Relaxed structures from a DFT study of Ru on Al's site in Al7BN8 (Cm)

They can include metastable forms and reference structures, such as a clean host or a free molecule. Learned potentials proposed many of the starting structures, and made any amorphous part.

A periodic cell (Al41B6N48Ru, charge +3), relaxed in r2SCAN with forces of up to 0.42 eV/Å left:
96
Lattice="9.7657 0 0.0055 4.8829 -9.1373 0.0027 -0.0177 0 -10.5579" pbc="T T T"
Al 5.012 -6.08 -10.523
N 12.902 -6.083 -10.528
N 8.021 -3.054 -10.531
Al 9.897 -3.057 -10.521
Al 0.045 0.001 -10.517
N 3.151 -0.001 -10.485
N 5.488 -7.634 -9.621
Al 7.361 -7.606 -9.604
N 10.389 -7.576 -9.606
Al 12.339 -7.549 -9.616
Al 2.486 -4.607 -9.623
N 10.374 -4.606 -9.62
N 5.491 -4.531 -9.624
Al 7.369 -4.53 -9.621
N 5.507 -1.559 -9.613
Al 7.454 -1.589 -9.619
Al 2.479 -1.536 -9.605
N 10.369 -1.502 -9.619
N 7.905 -7.734 -7.786
Al 4.961 -7.603 -7.827
Al 9.793 -7.624 -7.776
N 12.803 -7.499 -7.791
N 3.031 -4.709 -7.79
Al 4.944 -4.584 -7.845
Al 9.827 -4.554 -7.841
N 7.914 -4.432 -7.788
N 7.92 -1.643 -7.794
Al 4.911 -1.513 -7.784
Al 9.844 -1.535 -7.824
N 3.024 -1.406 -7.787
N 5.705 -9.136 -7.004
N 5.538 -6.086 -6.984
Al 7.374 -6.071 -6.963
N 10.59 -6.095 -7.023
B 12.218 -6.086 -6.987
Al 2.49 -3.068 -6.967
B 7.335 -3.054 -6.991
N 10.42 -3.051 -6.98
N 5.707 -3.041 -7.027
B 2.437 -0.002 -6.989
N 5.537 0 -6.985
Al 7.379 -0.003 -6.97
N 12.737 -6.098 -5.383
N 7.853 -3.042 -5.386
N 2.978 -0.001 -5.401
Al 4.868 -6.085 -5.275
Al 9.908 -6.078 -5.264
Al 5.025 -3.06 -5.267
Al 9.75 -3.053 -5.271
Al 0.118 0.001 -5.257
Al 4.876 -0.001 -5.262
N 8.031 -6.09 -5.247
N 3.148 -3.049 -5.25
N 8.014 -0.002 -5.249
Al 12.273 -7.656 -4.364
N 5.485 -7.587 -4.358
Al 7.352 -7.581 -4.407
N 10.389 -7.635 -4.35
Al 7.378 -4.602 -4.363
Al 2.496 -4.538 -4.367
Al 2.467 -1.558 -4.41
N 5.505 -1.503 -4.351
Al 7.389 -1.484 -4.366
N 10.366 -1.549 -4.356
N 5.498 -4.596 -4.35
N 10.382 -4.542 -4.347
Al 9.714 -7.462 -2.67
Al 4.828 -1.677 -2.67
Al 5.047 -7.602 -2.578
Al 4.962 -4.569 -2.583
Al 9.843 -4.568 -2.58
Al 9.929 -1.535 -2.575
N 12.856 -7.796 -2.479
N 7.855 -7.461 -2.525
N 7.923 -4.686 -2.507
N 3.043 -4.456 -2.511
N 2.967 -1.68 -2.528
N 7.973 -1.344 -2.481
N 5.224 -0.002 -1.815
N 5.712 -6.069 -1.715
B 7.318 -6.053 -1.706
N 10.432 -6.104 -1.71
Al 12.28 -6.101 -1.686
B 2.434 -3.086 -1.711
N 10.594 -3.068 -1.714
N 5.549 -3.033 -1.712
Al 7.397 -3.038 -1.689
N 0.68 0.001 -1.685
Al 2.522 -0.002 -1.722
B 7.86 0 -1.745
N 7.848 0 -0.161
Ru 10.041 -9.132 -0.081
N 7.866 -6.09 -0.107
N 2.981 -3.05 -0.111
Al 9.741 -6.032 -0.016
Al 4.856 -3.103 -0.018

A periodic cell (Al41B6N48Ru, charge +3, atomic moments summing to 1.7 μB), relaxed in r2SCAN with forces of up to 0.36 eV/Å left:
96
Lattice="9.7657 0 0.0055 4.8829 -9.1373 0.0027 -0.0177 0 -10.5579" pbc="T T T"
Al 5.014 -6.088 -10.542
N 12.897 -6.082 -10.536
N 8.015 -3.06 -10.538
Al 9.897 -3.052 -10.54
N 3.238 -0.003 -10.533
Al 9.734 -0.001 -10.547
N 5.478 -7.652 -9.638
Al 7.35 -7.606 -9.614
N 10.379 -7.554 -9.614
Al 12.347 -7.541 -9.602
Al 2.48 -4.608 -9.629
N 10.367 -4.603 -9.628
N 5.485 -4.538 -9.63
Al 7.363 -4.535 -9.626
N 5.497 -1.587 -9.617
Al 7.465 -1.601 -9.605
Al 2.467 -1.537 -9.617
N 10.359 -1.487 -9.635
N 7.907 -7.74 -7.805
Al 4.96 -7.608 -7.835
Al 9.794 -7.617 -7.766
N 12.801 -7.494 -7.786
N 3.026 -4.706 -7.798
Al 4.938 -4.59 -7.848
Al 9.822 -4.551 -7.845
N 7.91 -4.438 -7.795
N 7.917 -1.651 -7.789
Al 4.912 -1.524 -7.769
Al 9.843 -1.532 -7.832
N 3.026 -1.404 -7.808
N 5.537 -6.093 -6.992
Al 7.37 -6.075 -6.971
N 10.586 -6.092 -7.024
B 12.22 -6.083 -6.983
Al 2.487 -3.068 -6.974
B 7.337 -3.061 -6.985
N 5.704 -3.048 -7.026
N 10.419 -3.047 -6.989
N 0.823 -0.001 -7.011
B 2.433 -0.004 -6.983
N 5.537 -0.002 -6.999
Al 7.382 -0.004 -6.972
N 12.736 -6.091 -5.399
N 7.853 -3.053 -5.401
N 2.974 -0.004 -5.414
Al 4.87 -6.093 -5.278
N 8.023 -6.098 -5.255
Al 9.896 -6.08 -5.259
Al 5.014 -3.062 -5.261
N 3.141 -3.045 -5.259
Al 9.753 -3.049 -5.275
Al 0.118 -0.002 -5.256
Al 4.87 -0.002 -5.271
N 8.013 -0.003 -5.256
N 5.484 -7.592 -4.355
Al 7.356 -7.585 -4.393
N 10.383 -7.643 -4.362
Al 12.268 -7.648 -4.379
N 5.496 -4.599 -4.36
Al 7.375 -4.609 -4.37
Al 2.493 -4.535 -4.374
N 10.379 -4.543 -4.357
Al 2.472 -1.559 -4.396
N 5.5 -1.498 -4.364
Al 7.385 -1.496 -4.381
N 10.366 -1.549 -4.353
Al 4.977 -7.622 -2.581
Al 9.778 -7.519 -2.644
Al 4.957 -4.571 -2.594
Al 9.839 -4.57 -2.592
Al 4.895 -1.623 -2.646
Al 9.86 -1.518 -2.579
N 12.808 -7.768 -2.509
N 7.903 -7.491 -2.524
N 7.919 -4.703 -2.516
N 3.037 -4.442 -2.519
N 3.019 -1.654 -2.528
N 7.927 -1.376 -2.511
Al 2.499 -0.004 -1.756
N 5.722 -0.003 -1.81
B 7.443 -0.003 -1.802
N 5.707 -6.087 -1.737
B 7.32 -6.077 -1.733
N 10.426 -6.099 -1.714
Al 12.272 -6.091 -1.703
B 2.437 -3.067 -1.736
Al 7.389 -3.053 -1.705
N 10.589 -3.053 -1.734
N 5.544 -3.043 -1.716
N 0.666 -0.001 -1.69
N 7.853 -6.1 -0.116
N 2.971 -3.043 -0.119
N 7.766 -0.002 -0.105
Al 9.722 -6.015 -0.037
Al 4.84 -3.126 -0.039
Ru 5.205 -0.002 -0.01

A periodic cell (Al41B6N48Ru, charge -3, atomic moments summing to 1.9 μB), relaxed in r2SCAN with forces of up to 0.20 eV/Å left:
96
Lattice="9.7657 0 0.0055 4.8829 -9.1373 0.0027 -0.0177 0 -10.5579" pbc="T T T"
Al 4.987 -6.079 -10.533
N 12.886 -6.11 -10.529
Al 9.87 -3.063 -10.529
N 8.004 -3.033 -10.532
N 2.878 -0.002 -10.444
Al 2.464 -4.622 -9.667
N 5.469 -4.533 -9.65
Al 7.348 -4.522 -9.664
N 5.474 -7.601 -9.608
Al 7.36 -7.621 -9.622
Al 12.231 -7.617 -9.644
N 10.351 -4.609 -9.647
Al 2.478 -1.522 -9.625
Al 7.348 -1.526 -9.649
N 10.357 -1.54 -9.605
N 10.412 -7.5 -9.514
N 5.529 -1.641 -9.52
Al 4.932 -7.595 -7.853
Al 4.942 -4.558 -7.878
Al 9.825 -4.583 -7.875
Al 9.814 -1.547 -7.85
N 7.898 -7.735 -7.759
Al 9.826 -7.64 -7.836
N 12.796 -7.499 -7.76
N 3.02 -4.702 -7.809
N 7.904 -4.441 -7.807
N 7.912 -1.645 -7.764
Al 4.944 -1.502 -7.84
N 3.017 -1.408 -7.762
N 5.519 -6.074 -6.996
Al 7.362 -6.077 -6.987
N 10.573 -6.085 -6.972
B 12.194 -6.113 -6.978
Al 2.48 -3.066 -6.99
N 5.691 -3.054 -6.975
N 10.403 -3.067 -6.992
B 7.311 -3.031 -6.981
N 0.797 -0.002 -7.016
B 2.44 -0.004 -6.991
Al 7.357 -0.004 -6.953
N 5.52 -0.002 -6.937
N 12.724 -6.107 -5.378
N 7.842 -3.037 -5.381
N 2.971 -0.004 -5.383
Al 4.854 -6.094 -5.281
N 8.003 -6.062 -5.272
N 3.12 -3.081 -5.275
Al 9.737 -3.048 -5.278
Al 0.099 -0.003 -5.259
Al 9.875 -6.089 -5.23
Al 4.993 -3.053 -5.234
Al 4.87 -0.003 -5.223
N 7.984 -0.003 -5.218
N 5.501 -7.588 -4.406
Al 7.369 -7.56 -4.39
Al 2.481 -4.551 -4.355
N 5.484 -4.61 -4.354
Al 7.364 -4.593 -4.353
N 10.367 -4.531 -4.35
Al 2.486 -1.583 -4.393
N 10.384 -1.553 -4.402
Al 12.224 -7.658 -4.298
N 10.331 -7.62 -4.319
N 5.449 -1.522 -4.321
Al 7.343 -1.486 -4.3
Al 5.073 -7.617 -2.591
N 7.812 -7.373 -2.582
Al 4.948 -4.552 -2.571
Al 9.831 -4.588 -2.568
N 2.93 -1.772 -2.585
Al 9.955 -1.525 -2.587
Al 9.76 -7.65 -2.468
N 12.959 -7.698 -2.534
N 7.924 -4.663 -2.529
N 3.044 -4.482 -2.532
Al 4.877 -1.491 -2.47
N 8.077 -1.449 -2.537
N 6.101 -0.001 -2.08
B 12.418 -9.136 -1.78
N 5.702 -6.062 -1.727
B 7.313 -6.081 -1.748
N 10.452 -6.077 -1.735
Al 12.288 -6.124 -1.703
B 2.43 -3.06 -1.749
N 5.569 -3.064 -1.736
N 10.585 -3.077 -1.722
Al 7.404 -3.019 -1.706
N 0.747 -0.002 -1.748
Al 2.665 -0.003 -1.693
Ru 4.954 -0.001 -0.492
N 7.855 -6.074 -0.119
N 2.973 -3.069 -0.121
N 7.982 -0.002 -0.107
Al 9.762 -6.193 -0.015
Al 4.88 -2.953 -0.017
Al 0.119 -0.002 -0.005

A periodic cell (Al41B6N48Ru, charge -2, atomic moments summing to 0.8 μB), relaxed in r2SCAN with forces of up to 0.21 eV/Å left:
96
Lattice="9.7657 0 0.0055 4.8829 -9.1373 0.0027 -0.0177 0 -10.5579" pbc="T T T"
Al 4.996 -6.098 -10.531
N 12.886 -6.111 -10.524
N 8.004 -3.031 -10.526
Al 9.879 -3.045 -10.527
N 3.043 -0.002 -10.477
Al 2.47 -4.613 -9.662
N 5.474 -4.549 -9.651
Al 7.354 -4.531 -9.659
N 5.486 -7.636 -9.624
Al 7.388 -7.645 -9.629
Al 12.197 -7.59 -9.618
N 10.357 -4.594 -9.649
Al 7.314 -1.553 -9.622
Al 2.505 -1.497 -9.631
N 10.369 -1.505 -9.622
N 10.364 -7.487 -9.494
N 5.482 -1.655 -9.5
Al 4.938 -7.602 -7.858
Al 4.943 -4.567 -7.877
Al 9.827 -4.574 -7.874
Al 9.821 -1.54 -7.855
N 7.888 -7.744 -7.756
Al 9.808 -7.635 -7.807
N 12.795 -7.495 -7.767
N 3.022 -4.695 -7.808
N 7.906 -4.449 -7.805
N 7.912 -1.649 -7.771
Al 4.927 -1.508 -7.812
N 3.007 -1.401 -7.759
N 5.519 -6.083 -6.997
Al 7.359 -6.084 -6.982
N 10.575 -6.074 -6.978
B 12.197 -6.099 -6.979
Al 2.477 -3.059 -6.984
N 5.693 -3.066 -6.981
N 10.403 -3.058 -6.995
B 7.315 -3.045 -6.983
N 0.796 -0.002 -7.01
B 2.434 -0.002 -6.987
Al 7.359 -0.004 -6.963
N 5.523 -0.002 -6.94
N 12.734 -6.098 -5.384
N 7.852 -3.046 -5.387
N 2.973 -0.003 -5.382
Al 4.864 -6.099 -5.28
N 7.999 -6.07 -5.261
N 3.116 -3.072 -5.264
Al 9.747 -3.043 -5.277
Al 0.106 -0.002 -5.256
Al 9.872 -6.071 -5.243
Al 4.989 -3.071 -5.247
Al 4.875 -0.003 -5.229
N 7.991 -0.003 -5.229
N 5.506 -7.592 -4.385
Al 7.379 -7.573 -4.377
N 10.337 -7.601 -4.353
N 5.487 -4.614 -4.351
Al 7.367 -4.595 -4.353
Al 2.484 -4.547 -4.355
Al 2.496 -1.569 -4.38
N 5.458 -1.541 -4.357
N 10.389 -1.549 -4.382
Al 12.224 -7.647 -4.337
N 10.371 -4.527 -4.348
Al 7.344 -1.497 -4.34
Al 5.037 -7.626 -2.588
Al 4.958 -4.564 -2.57
Al 9.84 -4.576 -2.568
N 2.989 -1.704 -2.553
Al 9.921 -1.516 -2.584
N 12.911 -7.714 -2.544
Al 9.802 -7.614 -2.513
N 7.869 -7.437 -2.548
N 7.93 -4.676 -2.522
N 3.049 -4.466 -2.524
Al 4.921 -1.529 -2.522
N 8.031 -1.429 -2.545
N 5.986 -0.004 -2.182
B 7.445 -0.005 -1.877
N 5.71 -6.084 -1.73
B 7.329 -6.096 -1.722
N 10.451 -6.069 -1.725
Al 12.286 -6.115 -1.699
B 2.447 -3.051 -1.722
N 5.568 -3.07 -1.725
N 10.595 -3.055 -1.726
Al 7.403 -3.028 -1.7
N 0.718 -0.001 -1.721
Al 2.621 -0.002 -1.667
Ru 10.033 -9.134 -0.373
N 7.858 -6.083 -0.123
N 2.976 -3.06 -0.127
N 7.854 -0.002 -0.102
Al 9.762 -6.161 -0.005
Al 4.88 -2.985 -0.005
Al 0.02 -0.002 -0.007

A periodic cell (Al41B6N48Ru, charge -2, atomic moments summing to 2.4 μB), relaxed in r2SCAN with forces of up to 0.17 eV/Å left:
96
Lattice="9.7657 0 0.0055 4.8829 -9.1373 0.0027 -0.0177 0 -10.5579" pbc="T T T"
Al 4.985 -6.089 -10.538
N 12.887 -6.1 -10.539
Al 9.868 -3.053 -10.535
N 8.004 -3.043 -10.542
N 2.773 -0.003 -10.442
Al 12.241 -7.61 -9.656
Al 2.47 -4.62 -9.66
Al 7.353 -4.524 -9.657
Al 7.358 -1.533 -9.66
N 5.447 -7.601 -9.606
Al 7.33 -7.614 -9.609
N 5.476 -4.553 -9.646
N 10.359 -4.588 -9.644
N 5.529 -1.659 -9.552
Al 2.448 -1.528 -9.612
N 10.331 -1.54 -9.603
N 10.412 -7.48 -9.547
Al 4.946 -4.571 -7.872
Al 9.829 -4.571 -7.869
Al 4.944 -1.51 -7.853
N 7.903 -7.734 -7.766
Al 4.928 -7.595 -7.846
Al 9.826 -7.633 -7.85
N 12.792 -7.494 -7.772
N 3.026 -4.7 -7.809
N 7.91 -4.445 -7.806
N 7.908 -1.65 -7.775
Al 9.81 -1.547 -7.844
N 3.021 -1.41 -7.769
N 5.528 -6.08 -6.99
Al 7.37 -6.083 -6.979
N 10.578 -6.083 -6.989
B 12.201 -6.107 -6.99
Al 2.487 -3.061 -6.982
N 5.695 -3.057 -6.992
N 10.411 -3.061 -6.987
B 7.318 -3.037 -6.992
N 0.805 -0.001 -7.017
B 2.444 -0.003 -6.996
N 5.526 -0.002 -6.969
Al 7.363 -0.003 -6.97
N 12.74 -6.099 -5.387
N 7.858 -3.045 -5.389
N 2.981 -0.003 -5.388
Al 4.872 -6.094 -5.276
N 8.012 -6.074 -5.259
N 3.129 -3.069 -5.262
Al 9.755 -3.048 -5.273
Al 0.122 -0.002 -5.258
Al 4.882 -0.003 -5.253
Al 9.886 -6.084 -5.246
Al 5.003 -3.058 -5.249
N 8.006 -0.003 -5.239
N 5.516 -7.588 -4.386
Al 7.389 -7.575 -4.372
N 10.356 -7.62 -4.353
N 5.495 -4.605 -4.351
Al 7.375 -4.596 -4.355
Al 2.493 -4.548 -4.358
Al 2.507 -1.568 -4.375
N 10.399 -1.553 -4.383
N 5.475 -1.522 -4.356
Al 12.243 -7.65 -4.339
N 10.379 -4.537 -4.349
Al 7.362 -1.494 -4.341
Al 5.023 -7.62 -2.593
Al 4.962 -4.553 -2.572
Al 9.844 -4.587 -2.569
Al 9.906 -1.521 -2.59
N 12.905 -7.709 -2.545
Al 9.837 -7.645 -2.52
N 7.894 -7.441 -2.542
N 7.933 -4.68 -2.524
N 3.051 -4.464 -2.526
N 3.011 -1.701 -2.546
Al 4.955 -1.497 -2.523
N 8.023 -1.436 -2.547
N 5.972 -0.002 -2.036
N 0.698 -0.001 -1.754
B 7.443 -0.003 -1.805
N 5.718 -6.08 -1.733
B 7.338 -6.094 -1.723
N 10.443 -6.09 -1.718
Al 12.284 -6.115 -1.706
B 2.456 -3.051 -1.724
N 5.56 -3.051 -1.72
N 10.602 -3.059 -1.73
Al 7.401 -3.029 -1.709
Al 2.579 -0.003 -1.674
Ru 4.857 0 -0.245
N 7.861 -6.08 -0.117
N 2.979 -3.063 -0.12
N 7.943 -0.003 -0.123
Al 9.765 -6.129 0.005
Al 4.883 -3.013 0.003
Al 0.088 -0.003 -0.003

A periodic cell (Al41B6N48Ru, atomic moments summing to 0.8 μB), relaxed in r2SCAN with forces of up to 0.32 eV/Å left:
96
Lattice="9.7657 0 0.0055 4.8829 -9.1373 0.0027 -0.0177 0 -10.5579" pbc="T T T"
Al 5.01 -6.107 -10.536
N 12.897 -6.097 -10.532
N 8.014 -3.047 -10.533
Al 9.893 -3.035 -10.532
N 3.152 -0.004 -10.529
N 5.488 -7.656 -9.637
Al 7.393 -7.662 -9.639
Al 12.242 -7.551 -9.602
Al 2.48 -4.607 -9.649
N 5.484 -4.561 -9.638
N 10.368 -4.582 -9.636
Al 7.362 -4.539 -9.646
Al 7.359 -1.592 -9.604
Al 2.509 -1.482 -9.642
N 10.368 -1.486 -9.633
N 10.369 -7.465 -9.52
N 5.486 -1.676 -9.523
Al 4.959 -7.608 -7.854
Al 4.946 -4.583 -7.86
Al 9.83 -4.56 -7.858
N 7.896 -7.747 -7.776
Al 9.801 -7.623 -7.798
N 12.81 -7.492 -7.778
N 3.029 -4.696 -7.804
N 7.913 -4.45 -7.801
N 7.924 -1.653 -7.78
Al 4.919 -1.52 -7.8
Al 9.84 -1.535 -7.85
N 3.014 -1.398 -7.778
N 5.534 -6.091 -6.993
Al 7.371 -6.091 -6.977
N 10.586 -6.077 -6.998
B 12.215 -6.088 -6.986
Al 2.487 -3.054 -6.98
N 5.703 -3.064 -7
B 7.331 -3.057 -6.987
N 10.416 -3.051 -6.989
N 0.814 -0.002 -7.01
B 2.44 -0.005 -6.993
N 5.537 -0.002 -6.98
Al 7.378 -0.004 -6.978
N 12.748 -6.087 -5.396
N 7.865 -3.058 -5.398
N 2.982 -0.004 -5.393
Al 4.879 -6.096 -5.277
N 8.014 -6.088 -5.253
Al 9.888 -6.071 -5.258
N 3.132 -3.055 -5.256
Al 5.006 -3.072 -5.259
Al 9.762 -3.047 -5.274
Al 0.124 -0.002 -5.26
Al 4.881 -0.003 -5.267
N 8.014 -0.004 -5.253
N 5.504 -7.593 -4.364
Al 7.379 -7.586 -4.375
N 10.378 -7.618 -4.385
Al 12.26 -7.641 -4.382
Al 7.377 -4.604 -4.359
Al 2.495 -4.54 -4.362
Al 2.494 -1.558 -4.378
N 5.496 -1.524 -4.386
Al 7.377 -1.504 -4.384
N 10.386 -1.548 -4.362
N 5.497 -4.605 -4.346
N 10.38 -4.537 -4.344
Al 4.987 -7.623 -2.586
Al 9.813 -7.576 -2.622
Al 4.96 -4.561 -2.572
Al 9.842 -4.58 -2.57
Al 4.929 -1.567 -2.623
Al 9.87 -1.519 -2.583
N 12.842 -7.739 -2.548
N 7.914 -7.493 -2.528
N 7.925 -4.692 -2.515
N 3.043 -4.452 -2.518
N 3.03 -1.653 -2.531
N 7.961 -1.407 -2.549
N 5.817 -0.002 -2.019
B 7.38 -0.005 -1.885
N 5.714 -6.09 -1.737
B 7.336 -6.09 -1.71
N 10.431 -6.104 -1.709
Al 12.277 -6.108 -1.699
B 2.453 -3.055 -1.712
N 10.596 -3.051 -1.733
N 5.547 -3.038 -1.71
Al 7.394 -3.037 -1.701
N 0.66 -0.002 -1.708
Al 2.519 -0.004 -1.682
N 7.857 -6.09 -0.125
N 2.973 -3.054 -0.127
Ru 5.326 0.001 -0.088
N 7.767 -0.004 -0.12
Al 9.743 -6.071 0.004
Al 4.859 -3.071 0.003
Al 9.732 -0.002 0.005

A periodic cell (Al41B6N48Ru, charge +2, atomic moments summing to 0.9 μB), relaxed in r2SCAN with forces of up to 0.31 eV/Å left:
96
Lattice="9.7657 0 0.0055 4.8829 -9.1373 0.0027 -0.0177 0 -10.5579" pbc="T T T"
Ru 10.141 -9.132 -10.515
Al 14.612 -9.135 -10.547
Al 5.018 -6.091 -10.546
N 12.901 -6.08 -10.538
N 8.018 -3.056 -10.54
Al 9.9 -3.041 -10.541
N 3.208 -0.001 -10.532
N 5.481 -7.649 -9.639
Al 7.368 -7.632 -9.629
N 10.378 -7.5 -9.61
Al 12.325 -7.531 -9.599
Al 2.476 -4.602 -9.64
N 10.364 -4.593 -9.634
N 5.482 -4.541 -9.636
Al 7.359 -4.535 -9.637
N 5.497 -1.635 -9.613
Al 7.442 -1.604 -9.601
Al 2.484 -1.504 -9.631
N 10.361 -1.482 -9.636
Al 4.939 -4.584 -7.855
Al 9.823 -4.551 -7.852
N 7.907 -7.734 -7.8
Al 4.964 -7.604 -7.843
Al 9.797 -7.61 -7.786
N 12.805 -7.489 -7.784
N 3.026 -4.701 -7.803
N 7.909 -4.436 -7.8
N 7.92 -1.649 -7.786
Al 4.915 -1.525 -7.788
Al 9.844 -1.53 -7.84
N 3.025 -1.404 -7.803
N 5.707 -9.136 -7.012
N 10.42 -9.136 -7.006
N 5.537 -6.088 -6.996
Al 7.372 -6.077 -6.976
N 10.585 -6.087 -7.019
B 12.219 -6.081 -6.985
Al 2.487 -3.06 -6.979
B 7.336 -3.057 -6.987
N 5.702 -3.047 -7.021
N 10.418 -3.046 -6.993
B 2.44 -0.001 -6.989
Al 7.382 0 -6.977
N 12.738 -6.087 -5.4
N 7.855 -3.05 -5.402
N 2.978 -0.001 -5.412
Al 5.005 -9.136 -5.258
Al 4.873 -6.091 -5.281
N 8.02 -6.093 -5.258
Al 9.893 -6.079 -5.258
Al 5.011 -3.056 -5.259
N 3.137 -3.043 -5.261
Al 9.756 -3.045 -5.277
Al 4.874 0 -5.278
N 8.013 0 -5.259
N 5.489 -7.589 -4.361
Al 7.363 -7.583 -4.386
N 10.382 -7.639 -4.365
Al 12.266 -7.643 -4.38
N 5.495 -4.597 -4.362
Al 7.375 -4.606 -4.371
Al 2.493 -4.532 -4.374
N 10.379 -4.539 -4.359
Al 2.48 -1.555 -4.388
N 5.499 -1.496 -4.367
Al 7.383 -1.494 -4.381
N 10.371 -1.545 -4.359
Al 4.975 -7.624 -2.585
Al 9.79 -7.55 -2.627
Al 4.957 -4.564 -2.594
Al 9.839 -4.571 -2.592
Al 4.907 -1.587 -2.629
Al 9.859 -1.511 -2.582
N 12.814 -7.756 -2.522
N 7.906 -7.49 -2.528
N 7.92 -4.695 -2.52
N 3.038 -4.443 -2.523
N 3.022 -1.649 -2.53
N 7.934 -1.382 -2.523
N 5.761 0 -1.827
B 7.396 -0.001 -1.826
N 5.546 -9.136 -1.692
N 5.706 -6.086 -1.744
B 7.322 -6.08 -1.732
N 10.425 -6.097 -1.72
Al 12.272 -6.092 -1.705
B 2.439 -3.058 -1.733
N 5.542 -3.039 -1.722
Al 7.388 -3.045 -1.707
N 10.588 -3.049 -1.74
Al 2.512 0 -1.72
N 7.845 -6.093 -0.123
N 2.963 -3.045 -0.126
N 7.753 0.001 -0.094
Al 9.716 -6.017 -0.04
Al 4.833 -3.118 -0.042

A periodic cell (Al41B6N48Ru, charge +5), relaxed in r2SCAN with forces of up to 0.21 eV/Å left:
96
Lattice="9.7657 0 0.0055 4.8829 -9.1373 0.0027 -0.0177 0 -10.5579" pbc="T T T"
Al 5.008 -6.081 -10.54
N 12.893 -6.085 -10.537
N 8.007 -3.055 -10.539
Al 9.889 -3.062 -10.537
Al 0.046 -0.001 -10.538
N 3.154 -0.002 -10.487
N 10.36 -7.602 -9.653
N 5.473 -1.541 -9.653
N 5.471 -7.636 -9.627
Al 7.321 -7.566 -9.583
Al 12.384 -7.57 -9.636
Al 2.478 -4.622 -9.622
N 10.364 -4.607 -9.627
N 5.481 -4.535 -9.629
Al 7.36 -4.523 -9.622
Al 2.436 -1.58 -9.585
Al 7.502 -1.571 -9.637
N 10.351 -1.504 -9.626
N 7.912 -7.734 -7.8
Al 4.952 -7.608 -7.828
Al 9.801 -7.618 -7.755
N 12.786 -7.499 -7.803
N 3.023 -4.716 -7.793
Al 4.938 -4.587 -7.849
Al 9.824 -4.553 -7.846
N 7.905 -4.426 -7.793
N 7.904 -1.644 -7.806
Al 4.918 -1.523 -7.756
Al 9.836 -1.528 -7.825
N 3.029 -1.411 -7.805
B 7.314 -9.135 -6.973
N 5.534 -6.092 -6.994
Al 7.373 -6.06 -6.964
N 10.588 -6.093 -7.031
B 12.222 -6.081 -6.986
Al 2.49 -3.084 -6.966
B 7.337 -3.054 -6.991
N 5.707 -3.047 -7.033
N 10.415 -3.046 -6.992
N 0.828 0.001 -7.013
N 5.536 -0.001 -6.994
Al 7.378 -0.002 -6.973
N 12.734 -6.099 -5.394
N 7.85 -3.044 -5.401
N 2.977 -0.004 -5.422
Al 4.869 -6.089 -5.276
N 8.033 -6.095 -5.256
Al 9.909 -6.082 -5.261
Al 5.026 -3.062 -5.263
Al 9.754 -3.052 -5.274
N 3.151 -3.047 -5.26
Al 0.12 0 -5.259
Al 4.877 -0.002 -5.265
N 8.019 -0.002 -5.26
Al 12.276 -7.661 -4.37
N 5.489 -7.589 -4.363
Al 7.354 -7.584 -4.417
N 10.389 -7.644 -4.352
N 5.501 -4.599 -4.361
Al 7.379 -4.605 -4.37
Al 2.5 -4.535 -4.372
N 10.382 -4.543 -4.359
Al 2.469 -1.56 -4.422
N 10.369 -1.551 -4.363
N 5.51 -1.499 -4.356
Al 7.395 -1.479 -4.371
Al 9.728 -7.47 -2.67
Al 4.844 -1.675 -2.674
Al 5.038 -7.605 -2.587
Al 4.96 -4.574 -2.598
Al 9.846 -4.571 -2.592
Al 9.92 -1.539 -2.586
N 12.85 -7.798 -2.485
N 7.864 -7.474 -2.528
N 7.922 -4.699 -2.511
N 3.039 -4.448 -2.514
N 2.979 -1.678 -2.534
N 7.968 -1.347 -2.488
Al 2.502 -0.008 -1.773
B 7.856 -0.003 -1.753
N 5.714 -6.072 -1.728
B 7.314 -6.052 -1.726
N 10.433 -6.104 -1.722
Al 12.278 -6.101 -1.699
B 2.43 -3.093 -1.733
N 10.592 -3.07 -1.725
N 5.552 -3.041 -1.724
Al 7.396 -3.038 -1.702
N 0.681 -0.003 -1.697
N 5.257 -0.003 -1.746
N 7.875 -0.003 -0.167
N 7.856 -6.097 -0.112
Al 4.844 -3.14 -0.051
N 2.973 -3.045 -0.114
Al 9.727 -6.006 -0.049
Ru 5.053 -0.005 -0.007
